{"compound": "α-quartz SiO2(0001) with 9.7 geminal silanols per nm²", "system": "F atom (bonded to Si of the surface) of reacted F2 (split into FHO (with OH from the slab, with no bond to the surface) and F (on Si)), coverage 0.70 per nm²", "method": "PBEsol ΔSCF on r²SCAN+rVV10 geometries", "remark": "not checked against measurements; other products may be lower", "F 1s core-level shift with respect to F bound to another F in gaseous F2 [eV]": -4.33}
{"compound": "bare, unpassivated amorphous InGaZnO4", "system": "F atom (bonded to Ga of the surface; F-surface Ga 1.74 Å) of reacted XeF2 (split into Xe (on Zn) and 2 × F (on Ga)), coverage 0.86 per nm²", "method": "PBEsol ΔSCF on r²SCAN+rVV10 geometries", "remark": "not checked against measurements; one small patch, and a learned potential made the glass; other products may be lower", "ΔBE(F 1s) vs. F bonded to Xe in XeF2(g) [eV]": -1.28}
{"compound": "amorphous Al2O3 bearing 7.2 fluorine atoms per square nanometer", "system": "F atom (in a molecule with no bond to the surface; bonded to Cl; one of 2 alike) of intact adsorbed ClF3, coverage 0.90 per nm²", "method": "HSE06 ΔSCF on r²SCAN+rVV10 geometries", "remark": "not checked against measurements; one small patch, and a learned potential made the glass; the surface is metastable, as it has a lower form; partly dissociated, with a bond stretched by over 18%; a bond of the surface opens; less sure, as electrons probably drifted into a level that the hole pulls down", "F 1s CLS (ref. F bonded to Cl in ClF3 gas, heavy-neighbour distance 1.71 Å) [eV]": 1.92}
{"compound": "OH/H-terminated Si(100)-(2×1) (one of each per dimer, all OH on the same side of the dimer row)", "system": "F atom (bonded to 2 Si of the surface) of reacted NF3 (split into N (on Si) and 3 × F (on Si)), coverage 0.85 per nm²", "method": "HSE06 ΔSCF on r²SCAN+rVV10 geometries", "remark": "not checked against measurements; other products may be lower", "ΔBE(F 1s) vs. F bonded to N in NF3(g) [eV]": -3.11}
{"compound": "hydroxylated monoclinic HfO2(-111), with 2.3 terminal OH and 2.3 bridging OH per nm²", "system": "F atom (bonded to W; F-W 1.84 Å; one of 2 alike) of intact adsorbed WF6, coverage 0.76 per nm²", "method": "HSE06 ΔSCF on r²SCAN+rVV10 geometries", "remark": "not checked against measurements", "ΔBE(F 1s) vs. F bonded to W in WF6(g) [eV]": -3.06}
{"compound": "(111) surface of iridium with 25% of its fcc hollows occupied by oxygen in a 2×2 superstructure", "system": "F atom (bonded to C; one of 3 alike) of intact adsorbed CF3COOH, coverage 0.98 per nm²", "method": "PBEsol ΔSCF on r²SCAN+rVV10 geometries", "remark": "not checked against measurements; at best metastable, as a reacted form is lower; a bond of the surface opens", "F 1s core-level shift (CLS) from F bound to C in gas-phase CF3COOH after conversion to the vacuum scale by adding the adsorbate-free surface's work function [eV]": -1.73}
{"compound": "bare Mo(110)", "system": "F atom (bonded to 3 Mo of the surface) of the adsorbed product of the step WF5* → WF4* + F* (earlier: WF6 dissociates at its bond to F), coverage 0.89 per nm²", "method": "PBEsol ΔSCF on r²SCAN+rVV10 geometries", "remark": "not checked against measurements; the product may have lower forms", "F 1s core-level shift (CLS) from F bound to W in gas-phase WF6 after conversion to the vacuum scale by adding the adsorbate-free surface's work function [eV]": -3.87}
{"compound": "(2×2)-O_hcp/Ru(0001) at θ_O = 0.25", "system": "F atom (bonded to W; one of 4 alike) of intact adsorbed WF6, coverage 0.99 per nm²", "method": "PBEsol ΔSCF on r²SCAN+rVV10 geometries", "remark": "not checked against measurements; partly dissociated, with a bond stretched by over 18%; a bond of the surface opens", "F 1s core-level shift (CLS) from F bound to W in gas-phase WF6 after conversion to the vacuum scale by adding the adsorbate-free surface's work function [eV]": -4.43}